Simulation summary

Compound, Symmetry, System, Theory, Remark, Result
hexagonal LiO, P63/mmc, "Zr substituting for Li (site 2 of 2), 1 in 16", CAM-B3LYP, -, calculated gap between filled and empty levels 4.770 eV; net spin moment of the cell 3 μB; largest spin moment on one atom 0.439 μB
monoclinic Al₃GaInSb₅, "Cm, No. 8", -, r²SCAN+D4, doubtful: it includes the strain energy of another functional's geometry, energy of mixing from InAl4Sb5 and InGa4Sb5 in the Imm2 structure 1.486 meV/atom
orthorhombic Ga₄PtSr₂Zn₃, "C222, No. 21", "substitutional Au on the Zn site (5-fold site), 1-in-9 replacement", BEEF-vdW, -, density of states within about 0.4 eV of the Fermi level 0.434 states/eV per atom
cubic GePt₇, "Fm3̄m, No. 225", "neutral Ge-on-Pt antisite (next to 12 Pt), 32-atom supercell, Pt-rich conditions", rev-vdW-DF2, -, formation energy 0.76 eV